Computed values

Compound & Space group & Functional & Result \\
\hline
full-Heusler LiIrGa2 & - & DFT (r2SCAN) & shear modulus 42.6 GPa; Young's modulus 116 GPa \\
TlZr2AsS2 & R-3m & DFT (r2SCAN) & formation energy -1.31 eV/atom \\